DFT results

N_O-H complex near the a-SiO2/a-InGaZnO4 interface, 6.5 Å into the a-InGaZnO4 from interface 1 | DFT-r2SCAN (remark: one site in one model; includes a wider rearrangement of the stack; an unsure charge correction; the passivant doesn't stay bonded at the defect; binding against interstitial H probably comes from the glass's unlike sites, not an attraction; not checked against measurements) | E_b (positive if bound) vs. interstitial H 6.0 Å into amorphous InGaZnO4, E_F at mid-gap of amorphous InGaZnO4: 0.33 eV